Calculated properties

Calculations on Rh substituting for Ge in HfGeO4 [C2/c] (1 in 4) with GGA-PBEsol yield a total magnetization of the cell of 1 μ_B and a max. atomic spin moment m_s of 0.591 μ_B.
With r²SCAN+rVV10, we obtain for yttrium substituting for strontium (site 3 of 3) in strontium metasilicate [P1̄] (1 in 6) a total magnetization of the cell of 0.990 μ_B and a max. atomic spin moment m_s of 0.150 μ_B.
With r²SCAN+rVV10, we obtain for antimony substituting for sulfur (site 4 of 4) in Cd₅MgS₆ [R3] (16.7% Sb) a total magnetization of the cell of 0.999 μ_B and a max. atomic spin moment m_s of 0.323 μ_B.
With GGA-PBEsol, we obtain for gold substituting for zinc in ecandrewsite (zinc metatitanate) (1 in 8) a total magnetization of the cell of 1 μ_B and a max. atomic spin moment m_s of 0.434 μ_B.
With r²SCAN+D4, we obtain for oxygen substituting for chlorine in ThSe₂Cl₂ [C2/m] (1 in 12) a total magnetization of the cell of 0.996 μ_B and a max. atomic spin moment m_s of 0.092 μ_B.
With r²SCAN+rVV10, we obtain for a neutral O interstitial in CsAgZrF6 [P312] (27-atom cell) a total magnetization of the cell of 2 μ_B and a max. atomic spin moment m_s of 1.094 μ_B.
Calculations on chromium substituting for boron in silver tetracyanoborate [P4̄3m] (1 in 4) with r2SCAN meta-GGA yield a total magnetization of the cell of 3 μ_B and a max. atomic spin moment m_s of 2.470 μ_B.
With r²SCAN+D4, we obtain for Al₆Ga₁₀PSe₁₃S₂ [P3m1] (far pair) (remark: doubtful: the run may have ended in a false, metastable or unconverged electronic or spin state) a total magnetization of the cell of 0.441 μ_B and a max. atomic spin moment m_s of 0.086 μ_B.